| compound | symmetry | system | functional | remark | result |
|---|---|---|---|---|---|
| BaTiSe3 | Amm2 | - | GGA-PBEsol | doubtful | density of states within about 0.2 eV of the Fermi level 0.163 states/eV per atom |
| CuGe₂Pb₃O₆ | P4mm | - | HSE | doubtful: a missing or small moment may come from starting with too little spin, or none | net magnetic moment 0.00 μB/atom |
| MnZrO₃ | R3c | - | GGA-PBE | not the ground state | formation energy -2.72 eV/atom |
| Ti7NiSi8 | Cm | at 8 GPa | GGA-PBE | - | calculated band gap 0.00 eV |